Calculated properties

[transition-state theory on PBEsol with r2SCAN+rVV10's prefactor] a single Mo adatom on two layers of pseudomorphic Cu on Ru(0001) (remark: not checked against measurements; the adatom is metastable, as it's lower once it enters or rearranges the surface; functionals disagree on its spin; the added element's arrangement is assumed; the prefactor is assumed, and may be tenfold off): rate per path of exchange with a surface atom (25 °C) = 2.7e+08 s⁻¹, rate per path of exchange with a surface atom (100 °C) = 1.8e+09 s⁻¹, rate per path of exchange with a surface atom (250 °C) = 1.6e+10 s⁻¹, rate per path of exchange with a surface atom (400 °C) = 5.5e+10 s⁻¹
[transition-state theory on RPBE with r2SCAN+rVV10's prefactor] single Mo adatom on the W(100) surface (remark: the same calculation in r2SCAN+rVV10 missed its lab check on barriers; the prefactor is assumed, and may be tenfold off): rate per path of exchange with a surface atom (25 °C) = 5e-25 s⁻¹, rate per path of exchange with a surface atom (100 °C) = 1.4e-17 s⁻¹, rate per path of exchange with a surface atom (250 °C) = 4e-09 s⁻¹, rate per path of exchange with a surface atom (400 °C) = 0.00020 s⁻¹